Calculations on a Rb2TeCl2Br4(101) slab (space group I4/m) (6.1 Å thin film) with rev-vdW-DF2 yield an IP of 6.39 eV. With r²SCAN, we obtain for neutral K on the Cs site in CsK2RhO2 (space group I4/mmm) (30 atoms per supercell) a cell spin magnetic moment of 10 Bohr magnetons and a maximum local spin moment of 1.185 Bohr magnetons. With r²SCAN, we obtain for N substituting for C (site 2 of 7) in Sn2Si6C7Ge (space group Cm) (1/14 substitution) an a-axis lattice constant of 22.38 Å, a cell parameter along the b axis of 3.265 Å, a unit-cell edge length c of 5.763 Å, a mean dopant-site bond length (CN = 4) of 2.018 Å and a volumetric strain based on volume per atom of -0.286 %. With HISS, we obtain for In4NP3 (space group Amm2) a calculated energy separation between the highest filled and lowest empty states of 0.040 eV. With PBEsol, we obtain for Al3Pt2 (space group P-3m1) a near-Fermi-level density of states (DOS, window half-width ≈ 0.4 eV) of 0.194 states/eV per atom. With r²SCAN, we obtain for a neutral Hg self-interstitial in Pd5HgAs (space group P4/mmm) (28 atoms per supercell) a near-Fermi-level density of states (DOS, window half-width ≈ 0.4 eV) of 0.296 states/eV per atom. With HSEsol, we obtain for a FeCo2(110) slab (space group C2/m) (13.6 Å thin film) a work function φ of 4.11 eV. Calculations on Al substituting for Sn (9-fold site) in Ca2NiSn2 (space group C2/m) (1/12 substitution) with r²SCAN yield an a-axis lattice constant of 11.13 Å, a cell parameter along the b axis of 4.538 Å, a unit-cell edge length c of 10.98 Å, a mean separation between the doped site and its nearest neighbour (NN) of 2.409 Å and a volumetric strain based on volume per atom of -0.460 %.